First-principles data

1. Sn2Sr3O7 [Cmcm], substitutional Mn on the Sn site, 1 in 8: DFT-r2SCAN net spin magnetic moment per cell 3 μB, maximum local spin moment 2.657 μB
2. MgS2(001) surface [Pa-3], 15.2 Å film: DFT-HSE06 surface energy γ 0.41 J/m2
3. GaMg3(111) surface [Pm-3m], 12.4 Å film: DFT-HSE06 (remark: doubtful: it includes the strain energy of another functional's geometry) surface energy γ 0.56 J/m2
4. Cs2Se2O5 [P1], neutral Cs-site vacancy (7-fold site), 27-atom cell, from the pure elements: DFT-PBEsol defect formation energy 4.59 eV
5. SnCaK2O4 [P2/m], substitutional Cl on the O site (next to 1 Ca and 2 Sn), 1 in 16: r²SCAN+D3(BJ) ΔE_sub 2.95 eV
6. CdHgSe2 [I-42d], neutral Cd vacancy, 32-atom cell: DFT-r2SCAN average outward breathing displacement of the defect's nearest neighbours -0.230 angstrom, greatest distance moved by any host atom 0.265 angstrom
7. SnIrU(10-10) surface [P-62m], 18.9 Å film: PET-OMat-S (machine-learned potential) surface energy γ 1.24 J/m2
8. ZnCdMgSe3 [Cm], neutral Zn-site vacancy, 36-atom cell: SOGGA11-X calculated largest gap near EF 2.231 eV, net spin magnetic moment per cell 2 μB, maximum local spin moment 0.367 μB